Calculated properties

- gas-phase dissociative electron attachment e⁻ + RuCpCl → RuCp + Cl⁻: CCSD(T)//ωB97X-D3(BJ) (remark: not checked against measurements; some of this molecule's thresholds have a large triples correction) 0 K thermochemical threshold energy 1.55 eV
- the gas-phase dissociative ionization e⁻ + nPrCHO → CH2CH2CHO⁺ (much stretched) + CH3 + 2 e⁻, parent molecule: butanal: CCSD(T)//ωB97X-D3(BJ) (remark: DFT may falsely share the charge between the ion's pieces) 0 K thermochemical threshold energy 11.88 eV
- gas-phase dissociative electron attachment e⁻ + SnMe3(CH2tBu) → SnMe3 + CH2tBu⁻: PBE0-D3(BJ)//ωB97X-D3(BJ) (remark: not checked against measurements) 0 K thermochemical threshold energy 2.80 eV
- the gas-phase dissociative ionization e⁻ + SnCl2(py) → SnCl(py)⁺ + Cl + 2 e⁻, py: pyridine: r2SCAN-D4//ωB97X-D3(BJ) (remark: not checked against measurements) 0 K thermochemical threshold energy 9.91 eV